the gas-phase protolysis Sc(N(CH3)2)3 + CH3OH → Sc(N(CH3)2)2(CH3O) + HN(CH3)2 by ωB97X-D3(BJ) => reacting Sc-N bond length in reactant 1 2.00 angstrom, first-reactant Mayer bond order for the Sc–N bond that undergoes reaction 0.88, Sc partial charge in the first reactant (Hirshfeld scheme) 0.68 e, d(H–O) of the reacting bond in the second reactant 0.96 angstrom, Mayer's bond order for the reacting hydrogen-oxygen bond in the second-listed reactant 0.98
the gas-phase ligand exchange Sc(N(CH3)2)3 + AlCl3 → Sc(N(CH3)2)2Cl + Al(N(CH3)2)Cl2 by ωB97X-D3(BJ) => reacting Sc-N bond length in reactant 1 2.00 angstrom, first-reactant Mayer bond order for the Sc–N bond that undergoes reaction 0.88, Sc partial charge in the first reactant (Hirshfeld scheme) 0.68 e, d(Al–Cl) of the reacting bond in the second reactant 2.07 angstrom, Mayer's bond order for the reacting aluminum-chlorine bond in the second-listed reactant 1.27, Hirshfeld charge of the aluminum atom in the second reactant 0.54 e